compound, space group, functional, result
Cr2I6Mn, "Pnnm, #58", r2SCAN+U+rVV10, computed smallest direct gap 1.25 eV
CuScSn, "F-43m, #216", DFT (PBE), calculated density 6.21 g/cm3; energy above the convex hull of competing phases -109 meV/atom; cohesion energy 4.15 eV per atom; electronic density of states at the Fermi level N(E_F) 0.18 per eV per atom